Computed values

Q: What does r2SCAN+rVV10 give for a surface Si atom (bonded to F and 3 Si, and to O of the adsorbate; 1.4 Å below the adsorbate-free surface's top heavy atom) beside intact adsorbed AlMe2(OiPr) on Si(100)-(2×1) with two F atoms per dimer, one at each end (areal coverage of 0.85 per square nanometer) (remark: at best metastable, as a reacted form is lower)?
A: The bonded Si–F distance is 1.68 Å, the minimum Si–Si bond length is 2.36 Å, the d_max(Si–Si) is 2.61 Å and the interatomic distance of the Si-O bond (substrate to adsorbate) is 1.76 Å.